Calculated properties

According to r2SCAN+SOC, CuAu2Ta in P4/mmm (remark: doubtful: it includes the strain energy of another functional's geometry) has an energy of formation of -0.08 eV per atom.
According to optB88-vdW, In3PdCa3Ge2 in P-62m (remark: doubtful: it includes the strain energy of another functional's geometry) has an energy of formation of -0.63 eV per atom.
According to r2SCAN+SOC, Al2GaV5 in I4/mmm (remark: doubtful: it includes the strain energy of another functional's geometry) has an energy of formation of -0.23 eV per atom.
At the r2SCAN+SOC level, Al2In3N4As in R3m (remark: doubtful: it includes the strain energy of another functional's geometry) shows an energy of formation of -0.39 eV per atom.
At the MS2 level, CdK2Cs2AsP in R3m (remark: doubtful: it includes the strain energy of another functional's geometry) shows an energy of formation of -0.39 eV per atom.
At the DFT (PBEsol) level, FrAg3S2 in P-3m1 shows an energy of formation of -0.41 eV per atom.
At the HSE06 hybrid DFT level, Zn2Ag8Sc in C2/m (remark: doubtful: it includes the strain energy of another functional's geometry) shows an energy of formation of -0.09 eV per atom.
At the DFT (PBEsol) level, BiGa4Sb3 in P-43m shows an energy of formation of -0.07 eV per atom.